Calculated properties

HSE06 run on ordered PbMg0.5Zn0.5Se2 (space group Pm), in the Pb2CdZnSe4 lattice finished: mean electron mass = 0.56 electron masses
HISS run on CoRh6Pt (space group P4/mmm) finished: net moment = 0.48 μB per atom
PBEsol run on LuNiSi (space group I41md), on the lattice of CeNiSi finished: density of states within about 0.2 eV of the Fermi level = 0.674 states/eV per atom, shear modulus (Hill average) = 41.07 GPa, Young's modulus (Hill average) = 106.3 GPa, elastic constant C11 = 127.6 GPa, elastic constant C12 = 52.15 GPa, elastic constant C13 = 68.26 GPa
HSE06 run on LaIrIn2 (space group Cmcm) finished: calculated band gap = 0.00 eV
PET-OMat-S (machine-learned potential) run on La3GeN (space group Pm-3m) finished: energy of formation = -0.94 eV per atom
HSE06 run on stannite Cu2HgSnSe4, -2% biaxial strain parallel to (001) finished: calculated smallest direct gap = 0.325 eV [lab value: unstrained Cu2HgSnSe4 (tetragonal, I-42m): band gap 0.17 eV]
PBEsol+SOC run on CoNiC2 (space group Pm) finished: calculated band gap = 0.00 eV
LDA run on MgCdZn4Te6 (space group P3m1) finished: calculated smallest direct gap = 1.048 eV
HSE06 run on CO2 (space group C2/m) (remark: doubtful) finished: hole mass (harmonic mean over directions) = 1.888 m_e
SOGGA11 run on Mn5ZnGa4 (space group P4/mmm), +2.4% biaxial strain parallel to (001) finished: density of states within about 0.2 eV of the Fermi level = 0.562 states/eV per atom, spin polarisation near the Fermi level = -30.52 %, largest spin moment on one atom = 2.433 μB
vdW-DF-cx run on Sc4Bi3Se (space group Cmmm), at 3 GPa finished: density of states within about 0.2 eV of the Fermi level = 0.377 states/eV per atom
PET-OMat-S (machine-learned potential) run on ZrFe2Pd9 (space group P4/mmm) finished: volume = 15.2 Å³ per atom
MN12-SX run on Ba5As2OTe (space group P4/mmm) finished: calculated smallest direct gap = 0.975 eV
LDA run on Ag2RuBr6 (space group R-3) finished: net moment = 0.11 μB per atom
PET-OMat-S (machine-learned potential) run on ScCr2Ge2 (space group I4/mmm), -0.5% biaxial strain parallel to (001) finished: energy relative to the unstrained cell = 0.516 meV/atom, mean in-plane stress, positive in tension = -1.023 GPa
rev-vdW-DF2 run on MnNiSeS (space group Pmm2), +1% strain applied along the [010] axis finished: volume = 17.2 Å³ per atom
PBEsol run on VCoNi2Si8 (space group R-3m), at 6 GPa finished: volume = 12.8 Å³ per atom
PBEsol+DMFT run on Ir2MnZn5 (space group I4/mmm) finished: calculated band gap = 0.00 eV
rMS-RPBEl run on Ti5PbSi2 (space group I4/mcm) finished: calculated band gap = 0.00 eV
r2SCAN run on Sn4N5 (space group C2/m) finished: density of states within about 0.2 eV of the Fermi level = 0.181 states/eV per atom
rVV10 run on C8H6N2O2Te4 (space group P-1), at 4 GPa (remark: doubtful: the cell isn't fully relaxed) finished: density of states within about 0.4 eV of the Fermi level = 0.070 states/eV per atom
rev-vdW-DF2 run on SiH4 (space group C2/c) (remark: doubtful: two programs disagree under rev-vdW-DF2) finished: volume = 12.5 Å³ per atom
PET-OMat-S (machine-learned potential) run on TiW4 (space group I4/m) finished: elastic constant C44 = 83.49 GPa, Poisson's ratio (Hill average) = 0.339, longitudinal speed of sound in a polycrystal = 4.778 km/s, transverse speed of sound in a polycrystal = 2.357 km/s, elastic Debye temperature = 312.2 K
PBEsol run on Y6FeBi2 (space group P-62m) finished: density = 6.929 g/cm³, mean distance to the nearest neighbour = 3.052 Å, lattice constant a = 8.235 Å, lattice constant c = 4.111 Å, mean distance from the Bi site to its 9 nearest neighbours = 3.254 Å